Calculated properties

crystal	space group	system	method	remark	result
wurtzite BeO	-	In(Be) defect, net charge +1 e	HSE06 (partly with r2SCAN force constants) + T-matrix	not checked against measurements; the defect's scattering is probably a little low; a charged defect's resonance can depend on the cell's size; from a small supercell, whose images affect the defect strongly	lowest resonant phonon-scattering frequency (sharp or broad, from the scattering phase shifts) 3.6 THz
AsGeSe	Pnna	Siᵢ defect, Δμ_i = 0 for all elements, relative to the elemental phases	HSE06	a lower state may be missing; not checked against measurements	formation energy with Fermi level at valence band top (charge +4) 0.30 eV; formation energy with Fermi level at valence band top (charge +2) 0.47 eV; formation energy with Fermi level at valence band top (charge -2) 5.68 eV